DFT results

With r²SCAN+rVV10, we obtain for SrTiO3 perovskite (Cc phase, epitaxially strained in the (110) plane to match BaSnO3) (remark: not checked against measurements) an E(strained) − E(stress-free) of 318.9 meV per formula unit, an average in-plane stress σ_avg (> 0 for tension) of 12.7 GPa and a biaxial strain ε (ε > 0 for tension) of 5.74 %. With r²SCAN+rVV10, we obtain for TiO2 with a rutile-type crystal structure ((111) layer biaxially strained by +0.5%, C2/c space group) (remark: not checked against measurements; its symmetry isn't settled) an E(strained) − E(stress-free) of 2.2 meV per formula unit and an average in-plane stress σ_avg (> 0 for tension) of 2.0 GPa. With r²SCAN+rVV10, we obtain for TiO2:Al (rutile, 2 Al_Ti + 1 V_O in 16 f.u.) (lowest arrangement found, (110) film at -1% biaxial strain, space group Fmm2) (remark: not checked against measurements; the rutile cell can't hold a distortion that may lower it; for one orientation of the dopants) an E(strained) − E(stress-free) of 10.5 meV per formula unit and an average in-plane stress σ_avg (> 0 for tension) of -5.6 GPa. With GGA-PBEsol, we obtain for perovskite (SrTiO3)_4 containing 1 Sr-site La and 1 Ti-site Al (epitaxial (110) film at a biaxial strain of +2%, most stable of the arrangements tested, P1 structure) (remark: not checked against measurements; for one orientation of the dopants) an E(strained) − E(stress-free) of 44.4 meV per formula unit and an average in-plane stress σ_avg (> 0 for tension) of 6.4 GPa. Calculations on TiO2:Sc (rutile, 2 Sc_Ti + 1 V_O in 8 f.u.) (min-energy config. found, (110) film, -2% biaxial strain, SG Imm2) with LDA (remark: not checked against measurements; for one orientation of the dopants) yield an E(strained) − E(stress-free) of 40.8 meV per formula unit and an average in-plane stress σ_avg (> 0 for tension) of -10.3 GPa. With r²SCAN+rVV10, we obtain for the RP-type layered perovskite Sr3Hf2O7 ((001) film at 0% biaxial strain, space group Cmc21) (remark: not checked against measurements) an E(strained) − E(stress-free) of 0.4 meV per formula unit and an average in-plane stress σ_avg (> 0 for tension) of 0.0 GPa. With GGA-PBEsol, we obtain for SrTiO3 perovskite (pseudomorphic (110) layer, biaxial strain ε_∥ = +0.5%, Cc) (remark: not checked against measurements) an E(strained) − E(stress-free) of 2.1 meV per formula unit and an average in-plane stress σ_avg (> 0 for tension) of 1.5 GPa. Calculations on Zr-substituted anatase TiO2 (1 Zr on Ti sites per 8 formula units) (epitaxial (001) film, -2% in-plane biaxial strain, P1 symmetry) with r²SCAN+rVV10 (remark: not checked against measurements) yield an E(strained) − E(stress-free) of 25.6 meV per formula unit and an average in-plane stress σ_avg (> 0 for tension) of -5.7 GPa. With GGA-PBEsol, we obtain for perovskite SrHfO3 ((001) film at -3% biaxial strain, space group I4/mcm) (remark: not checked against measurements; its symmetry isn't settled) an E(strained) − E(stress-free) of 115.5 meV per formula unit and an average in-plane stress σ_avg (> 0 for tension) of -7.8 GPa. Calculations on perovskite CaTiO3 ((110) film clamped to the lattice of SrRuO3, space group Pna21) with GGA-PBEsol (remark: not checked against measurements) yield an E(strained) − E(stress-free) of 43.2 meV per formula unit, an average in-plane stress σ_avg (> 0 for tension) of 5.3 GPa and a biaxial strain ε (ε > 0 for tension) of 2.53 %. With LDA, we obtain for the RP-type layered perovskite Ca3Zr2O7 ((001) film at -2% biaxial strain, space group Cmc21) (remark: not checked against measurements) an E(strained) − E(stress-free) of 155.7 meV per formula unit and an average in-plane stress σ_avg (> 0 for tension) of -6.0 GPa. With LDA, we obtain for TiO2 with a rutile-type crystal structure (P42/mnm film, (001) orientation, in-plane lattice interpolated 25% from unstrained toward RuO2) (remark: not checked against measurements) an E(strained) − E(stress-free) of 3.2 meV per formula unit, an average in-plane stress σ_avg (> 0 for tension) of -2.7 GPa and a biaxial strain ε (ε > 0 for tension) of -0.67 %.